Computed values

Crystal, Case, Functional, Remark, "Absorption energy (S referenced to gas-phase H2S − H2, negative = exothermic) [eV]", ΔE relative to on-surface S [eV]
subsurface interstitial S under the Al-terminated γ-TiAl(110) surface, "indices of the four-atom cell, 1.5 S atoms/nm², most stable site 2.15 to 5 Å deep", RPBE on rescaled rev-vdW-DF2 geometries, "the same calculation in rev-vdW-DF2 missed its lab check on pure metals; metastable, as a structure with a displaced host atom lies lower", 1.11, 2.91